Calculated properties

Calculations on an O atom (bonded to 2 In and 2 Zn at 2.01 to 2.25 Å) in reduced-density amorphous InGaZnO<sub>4</sub> (ρ = 5.24 g cm⁻³) (quenched structure 1, no defects) with DFT (r2SCAN) (remark: such values missed their lab check; a learned potential made the glass) yield a ¹⁷O C_Q of -3.23 MHz and an asymmetry η<sub>Q</sub> of the quadrupole coupling tensor of 0.69. With DFT (r2SCAN), we obtain for interstitial B at the coincidence interface of Si-terminated CoSi2(111) with β-Si3N4(0001) (one solute atom per 0.49 nm², matched at 4:1 surface cells, rotated by 0°, Si3N4 strained by -1.2% and -1.2%) (remark: not checked against measurements; an idealized interface, with no sites tried inside the Si3N4; the fracture surfaces are metastable; includes a transfer of charge that parted faces wouldn't have) an interstitial-solute segregation energy to the Si<sub>3</sub>N<sub>4</sub> fracture surface from bulk CoSi<sub>2</sub> (negative for favorable segregation) of -3.81 eV. With LC-ωPBE-D3(BJ)/SMD//B3LYP-D4, we obtain for the Si-Ge oxidation reaction of SiHF<sub>2</sub>-GeH<sub>3</sub> (a molecular model of SiGe) with aqueous peroxyacetic acid (3 additional explicit water molecules, 1 M etchant, stepwise oxidation) (remark: this method missed its lab check) a Gibbs free energy of the reactant complex relative to the separated reactants at 25 °C of 26.3 kJ/mol, a Gibbs free energy difference ΔG at 25 °C of transition state 1 (Si-O formation accompanied by H transfer) with respect to the sum of the isolated reactants of 30.1 kJ/mol, a G<sub>rel</sub> of the intermediate (adduct, 25 °C, separated reactants as reference) of 32.2 kJ/mol, a Gibbs free energy of TS2 (Ge–O bond formation, Si–Ge and O–O bond cleavage, H transfer) relative to the separated reactants at 25 °C of 64.1 kJ/mol and a free energy of the product complex with respect to the isolated reactants at 25 °C of -454.4 kJ/mol. Calculations on a substitutional F impurity in cubic diamond (C) (defect charge +1, conc. 1E20 cm-3, temp. 300 K, relaxation-time approx., w/o free-carrier scattering) with HSE06 (partly with r2SCAN force constants) + T-matrix and Boltzmann transport (remark: the same calculation in r2SCAN missed its lab check on dopants that give free carriers; from a small supercell, whose images affect the defect strongly) yield a vibrational frequency below which modes carry 50% of the phonon heat flux of 5.2 THz and a phonon MFP Λ at κ<sub>cum</sub>/κ<sub>L</sub> = 50% of 2000 nm. Calculations on the orthorhombic antipolar polymorph of Hf<sub>0.5</sub>Zr<sub>0.5</sub>O<sub>2</sub> with Pbca symmetry (epitaxially strained to the (001) plane of the polar phase at +3% biaxial strain, in its own lowest-energy orientation, single Hf<sub>16</sub>Zr<sub>16</sub>O<sub>64</sub> SQS) with DFT (r2SCAN) (remark: not checked against measurements) yield an energy relative to the polar orthorhombic Pca2_1 film of -16.1 meV per formula unit. Calculations on interstitial N in bixbyite In2O3 [Ia-3] (charge +1, spin 1, about C1 symmetry, nucleus: O with 4 In at 2.16 to 2.26 Å, 2.78 Å from the atom with the most spin) with r2SCAN on HSE06 geometries (remark: in a test radical the isotropic part was over 25% off the all-electron value) yield an isotropic ¹⁷O hyperfine constant A<sub>iso</sub> of -7.64 MHz and a ¹⁷O dipolar hyperfine coupling T (A∥ = a<sub>iso</sub> + 2T) of -2.49 MHz. With HSE06 (relaxed in HSE06), we obtain for V_O in a-In-Ga-Zn-O (In:Ga:Zn = 1:4:1) (174-atom supercell, sample 6) (remark: a learned potential made the glass; not checked against measurements; the RPA puts such levels lower in energy) an energy separation E<sub>C</sub> − E<sub>T</sub> for the +2/0 transition between the lowest-energy sites of the two charge states of 0.31 eV. Calculations on gaseous PdH(acac)⁻ (doublet, anion of: (acetylacetonato)hydridopalladium) with ωB97X-D3(BJ) yield a Pd Hirshfeld charge of 0.16 e, a Hirshfeld charge of the lone H atom attached to the central Pd atom of -0.36 e, a q<sub>Hirshfeld</sub>(acac) of -0.80 e, a net Hirshfeld spin population at the Pd site of 0.84, a net Hirshfeld spin population at the lone H ligand of the central Pd of 0.08 and a Hirshfeld spin population on the acetylacetonato ligand of 0.08. Calculations on the etch step (*Ge)(*GeCl)(*Si)SiCl → the surface without it + SiCl2(g) (SiCl2 leaving, with its neighbour's Cl) on Si0.5Ge0.5(100)-(2×1), with one Cl on each dimer atom (1.22 nm² cell) with rev-vdW-DF2//r2SCAN+rVV10 (remark: r2SCAN+rVV10 missed its lab check on desorption; for the first to leave a perfect terrace; one random arrangement of the alloy; other bonds change too) yield an overall reaction energy to the desorbed products of 3.44 eV. Calculations on normal O site near the interface of an amorphous HfO<sub>2</sub> film on amorphous In<sub>3</sub>GaZn<sub>2</sub>O<sub>8</sub> (2.1 Å into the amorphous HfO2 from interface 2, total charge +1, reaction: O-H → H on another O, sought towards the channel's middle) with hybrid DFT (HSE06) (remark: one path at one site in one model; not checked against measurements) yield a backward barrier of 0.49 eV. Calculations on the gas-phase dissociation SbOBr3 → SbBr3 + O with CCSD(T)//ωB97X-D3(BJ) (remark: not checked against measurements) yield a ΔE<sub>diss</sub>(0 K) of 2.53 eV. With hybrid DFT (HSE06), we obtain for a Ge atom (bonded to 1 H at 1.51 Å and 3 O at 1.74 to 1.76 Å; 5.1 Å into the amorphous GeO2 from the interface) in a stack of GeO<sub>2</sub>/Ge(001) structure after nitridation (remark: one small model of the interface) a ground-state IAO charge of Ge of 1.38 e.